Simulation summary

When a Cl atom (bonded to Al, and to Hf of the surface; one of 2 alike) of intact adsorbed AlCl3 on a-HfO2 (6.7 F/nm²) (coverage 0.84 per nm²) is calculated with r2SCAN ΔSCF on r2SCAN+rVV10 geometries (remark: its lab check passed, but had no case like this; one small patch, and a learned potential made the glass; the surface is metastable, as it has a lower form), the BE(Cl 2p3/2) relative to E_vac of the surface prior to adsorption (single-line experimental calibration) is 205.91 eV.